Compound & Symmetry & Case & Functional & Result \\
\hline
trigonal ordered Ge1.5Si0.5C & P3m1, #156 & at 0.5 GPa & rVV10 & volume 16.0 A^3/atom \\
orthorhombic CoAgRu & Imm2, #44 & keeping the CoAgCu lattice & PBEsol & net magnetization 0.42 Bohr magnetons per atom \\